Computed values

In2O3 [Pbcn, orthorhombic] | LDA (remark: doubtful: it includes the strain energy of another functional's geometry) | relative energy E_rel (reference: Ia-3 structure): 34.82 meV atom⁻¹